{"formula": "interstitial O at the coincidence interface of IrAl(110) with O-terminated α-quartz SiO2(0001)", "case": "one solute atom per 1.27 nm², matched at 10:6 surface cells, rotated by 0°, SiO2 strained by 1.4% and -0.6%", "xc": "DFT-r2SCAN", "remark": "not checked against measurements; an idealized interface, with no sites tried inside the SiO2; the partner has distorted; may depend strongly on the coverage; the host has moments that may be an artifact", "E_seg at the most stable site, relative to a bulk IrAl interstitial site (negative = bound) [eV]": -4.02}